Computed values

crystal; space group; functional; remark; result
RhNi2Al3; No. 123; PBEsol; -; "C33 242.6 GPa; C44 127.7 GPa; intraband plasma frequency ωp (isotropic average) 5.761 eV; free-carrier plasma energy in the ab plane 5.774 eV; unscreened plasma frequency along c 5.737 eV; orientation-averaged ρλ product 10.01 10⁻¹⁶ Ω m²"
ordered Rb0.5Li0.5IO3; No. 6; HSE06; -; average distance from the Li site to its 12 nearest neighbors 3.181 Å
MgTa2O6; Imm2; r²SCAN; -; "a-axis lattice constant 5.590 Å; cell parameter along the b axis 7.486 Å; lattice parameter c 5.188 Å; ρ_calc 7.376 g cm⁻³; average nearest-neighbor distance 1.952 Å"
Ca2FeO3; Immm; LDA; doubtful; maximum spin magnetic moment on a single atom 2.090 Bohr magnetons